With PBEsol, we obtain for Rb3ErV2O8 (space group No. 164) (remark: not the ground state) a crystal density of 4.539 g cm⁻³, a nearest-neighbor distance averaged over all atoms of 1.986 Å, an a of 5.951 Å, a c of 7.794 Å and an average first-shell bond length around the Rb site of 3.036 Å. With rev-vdW-DF2, we obtain for ordered AlTeBr0.25Cl0.25I0.5 (space group No. 1) a conduction-band effective mass of 0.35 m_0. With PBEsol+DMFT, we obtain for Sr2Ti2O5 (space group No. 47) a calculated energy gap of 0.00 eV. With PBEsol, we obtain for La3CuZrS7 (space group No. 173) a calculated energy gap of 1.81 eV. Calculations on Zr4Co3NiSi4 (space group No. 6) (applied [010]–[001] shear of +2.25%) with r2SCAN yield a near-Fermi-level density of states (DOS, window half-width ≈ 0.4 eV) of 0.652 states/eV per atom, a ΔE vs. the undeformed cell of 2.974 meV atom⁻¹ and a shear stress of 2.873 GPa. Calculations on Au5Pt (space group P-62m) with HSE06 yield a near-Fermi-level density of states (DOS, window half-width ≈ 0.2 eV) of 0.270 states/eV per atom. Calculations on Sr2NbN3 (space group No. 15) (ε_biax = +2% in the (001) plane) with r2SCAN yield a ΔE vs. the undeformed cell of 5.922 meV atom⁻¹ and a mean in-plane stress σ∥ (positive = tensile) of 2.740 GPa. With r2SCAN, we obtain for ZrTa3Si3Ge (space group Pm) a crystal density of 10.26 g cm⁻³, a nearest-neighbor distance averaged over all atoms of 2.530 Å, an a of 5.064 Å, a lattice parameter b of 3.779 Å, a c of 7.143 Å and a β angle of the conventional unit cell of 110.5 deg. Calculations on ordered HfS0.5Se1.5 (space group No. 156) with r2SCAN (remark: doubtful: it includes the strain energy of another functional's geometry) yield a formation energy from the elements of -1.62 eV atom⁻¹. With HSE06, we obtain for Ti3Al (space group P63/mmc) a calculated energy gap of 0.00 eV. When it is measured, the band gap is 0 eV (metallic, no gap). With r2SCAN, we obtain for Li4HgP2 (space group R-3m) a conduction-band effective mass of 0.49 m_0. With r2SCAN+D3(BJ), we obtain for C3H20N4Te10 (space group No. 42) a volume per atom of 18.7 Å^3/atom. Calculations on CoRu2Fe (space group No. 123) with PET-OMat-S (machine-learned potential) yield a lowest q = 0 optical phonon frequency ν_opt (minus sign if imaginary) of 129.6 1/cm. Calculations on NaInHfF6 (space group P312) (+3% biaxial strain in the (10-10) plane) with PBEsol yield a conduction-band effective mass of 0.73 m_0. Calculations on AlTaN2O (space group No. 99) (at 10 GPa) with HSE12s+SOC yield a volume per atom of 12.6 Å^3/atom. With PET-OMAD-S (machine-learned potential), we obtain for ordered Ta0.5Nb0.5C (space group No. 12) (C2/m site ordering) a formation energy from the elements of -0.66 eV atom⁻¹. Calculations on LiAs3O8 (space group C2/m) (+3% biaxial strain in the (001) plane) with r2SCAN yield a mean in-plane stress σ∥ (positive = tensile) of 7.181 GPa. With r2SCAN+D3(BJ), we obtain for TiBrI2 (space group No. 40) (uniaxial strain ε = +2% along [010]) a net spin moment of 0.25 μ_B/atom. Calculations on Hf2SnS5Te (space group No. 156) (ε_biax = +4.5% in the (0001) plane) with r2SCAN yield a calculated energy gap of 0.00 eV. With LDA, we obtain for K2AlF6 (space group P-3m1) a calculated energy gap of 0.00 eV. With HSE06, we obtain for C2H8CdN2O4Te2 (space group No. 14) (at 8 GPa) a calculated energy gap of 2.99 eV. With r2SCAN, we obtain for Cu2Ag (space group No. 194) an a of 4.319 Å, a c of 5.112 Å, a crystal density of 9.449 g cm⁻³, a nearest-neighbor distance averaged over all atoms of 2.514 Å and a smallest separation between any silver atom and another atom of 2.494 Å. Calculations on MgNi2Ga (space group No. 221) with PBEsol yield a formation energy from the elements of -0.33 eV atom⁻¹. With PBEsol+DMFT, we obtain for V4ZnC2As (space group No. 187) (uniaxial strain ε = -0.75% along [11-20]) a largest paramagnetic-state d-shell local moment at long times of 0.157 μ_B, a largest instantaneous d-electron local moment of 1.811 μ_B and a quasiparticle mass enhancement 1/Z of 1.217. With rVV10, we obtain for Sc2BiSbSe6 (space group Cm) a conduction-band effective mass of 0.42 m_0. With MACE-MPA-0 (machine-learned potential), we obtain for ordered CdSe0.125Te0.875 (space group No. 160) a lowest q = 0 optical phonon frequency ν_opt (minus sign if imaginary) of 13.83 1/cm. With r2SCAN, we obtain for Sr3TiFe2O9 (space group No. 123) (+1.6% strain along [110], no Poisson relaxation) a nearest-neighbor distance averaged over all atoms of 2.091 Å, a shortest Ti nearest-neighbour distance of 1.948 Å and a distance from Ti to its farthest first-shell neighbor of 1.966 Å. With LDA, we obtain for CdS (space group No. 160) (+3% strain along [1-100], no Poisson relaxation) a calculated energy gap of 1.08 eV. As measured, unstrained CdS (greenockite, P63mc) has a band gap of 2.4 eV. Calculations on Zn3SiO2F6 (space group No. 164) with r2SCAN+D3(BJ) (remark: doubtful) yield a hole effective mass mh* harmonically averaged over directions of 7.476 m_0. With PET-OMat-S (machine-learned potential), we obtain for Ta5VCo10 (space group No. 71) (ε_biax = -1.5% in the (001) plane) a volume per atom of 12.7 Å^3/atom. Calculations on GdCuAl4Ge2 (space group No. 166) (lattice parameters set to GdAuAl4Ge2 values) with PBEsol yield a net spin moment of 0.88 μ_B/atom. Calculations on L12-ordered CoPt3 with r2SCAN+SOC (remark: doubtful: the run may have ended in a false, metastable or unconverged electronic or spin state) yield a near-Fermi-level density of states (DOS, window half-width ≈ 0.2 eV) of 1.401 states/eV per atom and a maximum atom-resolved spin moment of 2.216 μ_B. In the lab, CoPt3 (Pm-3m) shows an ordered moment of 1.64 μB (L1_2 ordered, for Co, bulk, chemically ordered, polarized neutron scattering).